{"formula": "Co8P8Te5Se3", "sg": "P1", "xc": "r²SCAN+rVV10", "direction-averaged hole mass m_h (harmonic mean) [m₀]": 0.482, "ΔH_mix relative to CoPSe (Pbca) and CoPTe (Pbca) [meV per atom]": 20.55}
{"formula": "AgAu3In4O8", "sg": "R-3m", "xc": "mBJ", "direction-averaged hole mass m_h (harmonic mean) [m₀]": 0.614}
{"formula": "CaAl2Te4", "sg": "I422", "xc": "DFT (r2SCAN)", "direction-averaged hole mass m_h (harmonic mean) [m₀]": 0.511}
{"formula": "YCuOSe", "sg": "P4/nmm", "xc": "r²SCAN+D3(BJ)-ATM", "direction-averaged hole mass m_h (harmonic mean) [m₀]": 0.658}
{"formula": "Ag2CuTaTe4", "sg": "P-42m", "xc": "hybrid DFT (HSE06)", "direction-averaged hole mass m_h (harmonic mean) [m₀]": 0.629}
{"formula": "Li3AsSSe3", "sg": "Cm", "xc": "vdW-DF-cx", "direction-averaged hole mass m_h (harmonic mean) [m₀]": 1.111}
{"formula": "RbHgTlCl6", "sg": "P312", "xc": "hybrid DFT (HSE06)", "remark": "doubtful", "direction-averaged hole mass m_h (harmonic mean) [m₀]": 3.791}
{"formula": "BiSb3Ge2O10", "sg": "P1", "xc": "DFT (r2SCAN)", "direction-averaged hole mass m_h (harmonic mean) [m₀]": 2.481, "ΔH_mix relative to Bi2GeO5 (Cmc21) and Sb2GeO5 (Cmc21) [meV per atom]": -4.924}
{"formula": "CsLaTe2", "sg": "R3m", "xc": "DFT (r2SCAN)", "direction-averaged hole mass m_h (harmonic mean) [m₀]": 0.650}
{"formula": "InAlS3", "sg": "Cmc2_1", "xc": "r²SCAN+D3(BJ)-ATM", "direction-averaged hole mass m_h (harmonic mean) [m₀]": 0.943}
{"formula": "SrIn2I4", "sg": "C2/m", "xc": "r²SCAN-L", "remark": "doubtful", "direction-averaged hole mass m_h (harmonic mean) [m₀]": 1.839}
{"formula": "InAl2NP2", "sg": "Imm2", "xc": "r²SCAN+D4", "remark": "doubtful", "direction-averaged hole mass m_h (harmonic mean) [m₀]": 0.333}
{"formula": "RbLiTe", "sg": "P4/nmm", "xc": "optB88-vdW", "remark": "doubtful", "direction-averaged hole mass m_h (harmonic mean) [m₀]": 0.708}
{"formula": "FrNa2SbS4", "sg": "I-42m", "xc": "DFT (r2SCAN)", "direction-averaged hole mass m_h (harmonic mean) [m₀]": 1.516}
{"formula": "Na4SiCN4", "sg": "C2/m", "xc": "HSE12s", "remark": "doubtful", "direction-averaged hole mass m_h (harmonic mean) [m₀]": 2.099}
{"formula": "Ba4NaAgLi2Te4F4", "sg": "I-42m", "xc": "DFT-LDA", "direction-averaged hole mass m_h (harmonic mean) [m₀]": 0.614}
{"formula": "Cs2LiAgBr2Cl2", "sg": "Pmm2", "xc": "DFT (r2SCAN)", "direction-averaged hole mass m_h (harmonic mean) [m₀]": 1.454, "median energy of optical excitations [eV]": 9.598}
{"formula": "K2PbSn2Se4", "sg": "C2/m", "xc": "DFT (r2SCAN)", "remark": "doubtful", "direction-averaged hole mass m_h (harmonic mean) [m₀]": 0.316}
{"formula": "NiO2", "sg": "P6_3mc", "case": "two-dimensional (2D) nanosheet, 2 monolayers", "xc": "r²SCAN+rVV10", "direction-averaged hole mass m_h (harmonic mean) [m₀]": 2.864}
{"formula": "Cs2KRbTe6", "sg": "Cm", "xc": "hybrid DFT (HSE06)", "remark": "doubtful", "direction-averaged hole mass m_h (harmonic mean) [m₀]": 1.315}
{"formula": "Na5AgAs2S8", "sg": "Pm", "xc": "DFT (PBEsol)", "direction-averaged hole mass m_h (harmonic mean) [m₀]": 1.306, "median energy of optical excitations [eV]": 5.681, "ΔH_mix relative to Ag3AsS4 (Pmn21) and Na3AsS4 (Pmn21) [meV per atom]": 7.138}
{"formula": "Ga4Se3S", "sg": "C2/m", "case": "two-dimensional (2D) nanosheet, layer count 1", "xc": "r²SCAN-L", "remark": "doubtful", "direction-averaged hole mass m_h (harmonic mean) [m₀]": 3.273}
{"formula": "SiGeS4", "sg": "P2_1", "xc": "r²SCAN+D3(BJ)", "direction-averaged hole mass m_h (harmonic mean) [m₀]": 1.558, "G_Hill [GPa]": 9.83, "polycrystalline Young's modulus (Hill) [GPa]": 24.87, "ΔH_mix relative to SiS2 (P21/c) and GeS2 (P21/c) [meV per atom]": 0.472, "Hill-averaged Poisson ratio": 0.265}
{"formula": "Os4Si3Ge", "sg": "R3", "xc": "TM", "direction-averaged hole mass m_h (harmonic mean) [m₀]": 1.187, "median energy of optical excitations [eV]": 2.692, "ΔH_mix relative to OsGe (P213) and OsSi (P213) [meV per atom]": 10.99}